Calculated properties

formula & symmetry & system & functional & remark & result \\
\hline
free-standing α-Ga$_2$O$_3$ in the corundum structure (R$\bar{3}$c, (01$\bar{1}$2) slab, thickness = 10 cation layers) & - & indices based on a 5.0 × 5.0 × 13.4 Å unit cell, bare surfaces & r²SCAN+rVV10 & not checked against measurements & average nearest-neighbour bond length in cation plane 1 counted inwards from the surface (mean of upper and lower faces) 1.941 angstrom; average nearest-neighbour bond length in cation plane 2 counted inwards from the surface (mean of upper and lower faces) 1.994 angstrom; average nearest-neighbour bond length in cation plane 3 counted inwards from the surface (mean of upper and lower faces) 1.976 angstrom; average nearest-neighbour bond length in cation plane 4 counted inwards from the surface (mean of upper and lower faces) 1.983 angstrom; average nearest-neighbour bond length in cation plane 5 counted inwards from the surface (mean of upper and lower faces) 1.985 angstrom \\
intermediate in the aqueous oxidation of the Si-Si bond of Si(OH)F2-SiH3 (a cluster model of silicon) by H2O2 & - & 3 further explicit waters, etchant at 1 mol/L, multistep oxidation; at this point: adduct & B3LYP-D4/C-PCM & - & Si(central)–Si(leaving) bond length 2.361 angstrom \\
monoclinic (P21/c) HfO2 & - & clamped to the polar phase's (011) plane at -1% biaxial strain, in its own lowest orientation & r²SCAN+rVV10 & not checked against measurements & energy relative to the polar orthorhombic Pca2_1 film 14.0 meV per formula unit \\
F⁻-induced Si–Si bond scission in the silicon model cluster Si(SiH$_3$)$_2$(OH)–SiH$_3$ in water & - & 1 further explicit water, etchant at 1 mol/L, associative path & LC-ωPBE-D3(BJ)/SMD//B3LYP-D4 & this method missed its lab check; with so few waters the separated reactants lie too high, so the etchant seems too reactive & Gibbs free energy of the reactant complex relative to the separated reactants at 25 °C -8.8 kJ/mol; first transition-state free energy referenced to the reactants at infinite separation (silicon–fluorine bond formation, 25 °C) 13.0 kJ/mol; G$_{rel}$ of the 1st intermediate (adduct, T = 25 °C, referenced to separated reactants) 5.9 kJ/mol; free energy of the second transition state (Si–Si bond breaking) with respect to the isolated reactants at 25 °C 43.4 kJ/mol; G$_{rel}$ of intermediate 2 after bond scission and attachment of a new group to the center (25 °C, reference: separated reactants) 36.1 kJ/mol; relative Gibbs energy of the post-reaction complex (25 °C, separated reactants as zero) -63.5 kJ/mol \\
4H-SiC & P63mc & interstitial N, 4H polytype, neutral, 1 unpaired electron & r2SCAN meta-GGA & - & minimum nitrogen–carbon separation r$_{min}$ 1.38 angstrom; bond-stretching force constant k between N and its nearest C neighbor 35.4 eV/Å²; minimum nitrogen–silicon separation r$_{min}$ 1.68 angstrom; bond-stretching force constant k between N and its nearest Si neighbor 23.6 eV/Å²; N–Si distance to the 2nd nearest Si atom 1.71 angstrom; N–Si stretching force constant for the 2nd nearest Si atom 19.3 eV/Å² \\
Mo(110) with half a monolayer of O adsorbed at three-fold hollows in a (2×1) pattern & - & W atom (bonded to 6 C) of intact adsorbed W(CO)6, surface concentration Γ = 0.89 nm⁻² & RPBE ΔSCF on r²SCAN+rVV10 geometries & its lab check passed, but had no case like this; its calibration, in a metal, may not carry over; at best metastable, as a reacted form is lower; less sure for a transition metal in a compound & W 4f7/2 core-level binding energy (CLBE, Fermi-level reference, aligned to one measured peak) 31.20 eV \\
amorphous SiO$_2$ with 1.4 free OH per nm² & - & ligand transfer O* + SF4 → O-SF3* + F*, which hands F to a top Si atom (originally bonded to 4 O), 1.45 nm² supercell & RPBE//r²SCAN+rVV10 & not checked against measurements; one patch of a glass that a learned potential made; other bonds change too; the site is in a strained three-membered ring; the surface is metastable, as it has a lower form & reaction energy from the separated reactants to the product -0.72 eV \\
InGaZnO$_4$ (amorphous) & - & O atom (bonded to 2 In and 1 Ga; to 2 In, 1 Ga and 1 Zn without the defect; 3.88 Å from the defect) at interstitial H (charge -1; as a hydroxyl; nearest metals Zn at 2.4 Å, In at 2.6 Å, In at 2.6 Å, Zn at 2.8 Å and In at 3.2 Å) & LAK on r²SCAN geometries & such values missed their lab check; a learned potential made the glass; it may ionize in a larger cell; metals trap two of the electrons, and in HSE06 such forms are almost never as stable as charge +1; includes a lasting rearrangement of the glass & C_Q(¹⁷O) 4.83 MHz \\
In$_2$O$_3$ (amorphous) & - & In atom (bonded to 5 O; 3.99 Å from the defect) at interstitial H (charge +1; as a hydroxyl; nearest metals In at 2.5 Å, In at 2.5 Å, In at 2.7 Å, In at 2.8 Å and In at 2.9 Å) & r2SCAN meta-GGA & such values missed their lab check, which had only other elements; a learned potential made the glass & ¹¹⁵In quadrupolar coupling constant C_Q -107 MHz; asymmetry parameter of the nuclear quadrupole interaction 0.54 \\
nickel–copper neutral-atom pair in isolation & - & most stable electronic state found, E = 0 for the dissociated atoms & scalar-relativistic ωB97M-V & not checked against measurements & interatomic potential at 2 Å -1.525 eV \\
clean W(110) surface & - & reaction HfCp(NMe2)3 → C11H22HfN3* + H* (by C-H scission; HfCp(NMe2)3 = (cyclopentadienyl)tris(dimethylamido)hafnium) at a full inhibitor layer of trimethoxy(phenyl)silane (bound by SiPh(OMe)3 → SiC9H13O3* + ½ H2; 1.3 per nm²), supercell area 1.48 nm², p$_{gas}$ = 10 Pa & transition-state theory on rev-vdW-DF2//r²SCAN+rVV10 & not checked against measurements; assumes that the H is carried off; other bonds change too; with estimated vibrations & base-10 logarithm of the per-site net rate in s⁻¹ at 150 °C, assuming no competing reactions -4.4; base-10 logarithm of the per-site net rate in s⁻¹ at 250 °C, assuming no competing reactions -4.9; base-10 logarithm of the per-site net rate in s⁻¹ at 350 °C, assuming no competing reactions -5.3 \\
extra H atom at an interstitial site near the amorphous Hf$_{0.5}$Zr$_{0.5}$O$_2$/amorphous SiO$_2$ interface & - & depth of 1.3 Å in amorphous SiO$_2$ from interface 1, 1 O neighbor(s) in charge state +1, 1 Si neighbor(s) in charge state -1 & HISS & one site in one model; its depth differs with its charge; the same calculation in HSE06 missed its lab check & defect level (+1/-1) above E$_V$ of a-Hf$_{0.5}$Zr$_{0.5}$O$_2$ 4.39 eV \\
Cu$_2$O(100) with bridging OH at an areal density of 5.6/nm², standing in for copper's native oxide & - & reaction O-H* + Mo(NMe2)4 → O-Mo(NMe2)3* + HNMe2 (Mo(NMe2)4 = tetrakis(dimethylamido)molybdenum), surface cell area 1.43 nm² & rev-vdW-DF2//r²SCAN+rVV10 & r2SCAN+rVV10 missed its lab check on barriers & activation barrier from the adsorbed state 0.38 eV; TS energy relative to separated reactants -0.50 eV \\
BH$_3$ on B-precovered Rh(111) (23.8 B/nm²) & - & supercell area of 1.01 nm² & rev-vdW-DF2 & this method missed its lab check on clean surfaces; the surface itself rearranges; the layer rearranges into a lower form than its reference; an adsorbed state may be short-lived; the layer has a lower arrangement that the search missed & surface binding energy of the adsorbate, E$_b$ (negative if bound) -2.16 eV; shift in adsorption energy vs. the clean surface (positive if weaker) 0.53 eV \\
acid-assisted Si–Cl hydrolysis of Si(OH)$_3$-Cl in water (acid: H$_3$O⁺) & - & 3 added explicit waters, c(etchant) = 1 mol/L, along the associative path & DLPNO-CCSD(T)/CBS//B3LYP-D4 plus ωB97M-V/SMD solvation & this method missed its lab check; the change with temperature is unreliable; probably too high, as the hydronium must stay beside the bond & log₁₀(k$_{TST}$/s⁻¹) per bond (80 °C, [etchant] = 1 M) 0.8; log₁₀(k$_{TST}$/s⁻¹) per bond (160 °C, [etchant] = 1 M) 1.1 \\
SiHF adsorbed on Si/Ti-terminated C54-TiSi2(131) (axes a < b < c) & - & - & rev-vdW-DF2 & some starts fell apart, so it may be short-lived & shortest adsorbate-surface Si-Si bond length 2.34 angstrom; shortest interfacial Si–Ti bond, adsorbate Si to surface Ti 2.63 angstrom; shortest interfacial H–Ti bond, adsorbate H to surface Ti 1.91 angstrom; fluorine–silicon bond length in the adsorbate 1.63 angstrom; silicon–hydrogen bond length in the adsorbate 1.66 angstrom \\